Calculated properties

polar orthorhombic (Pca21) ZrO2 with Cd on 6.25% of the cation sites and compensating vacancies on 3.12% of the O sites, relaxed lattice parameters and positions (zero stress), one Zr30Cd2O62 SQS, no configurational averaging by r2SCAN+rVV10 → calculated density 6.010 g cm⁻³, effective polar vibrational mode frequency 301 cm^-1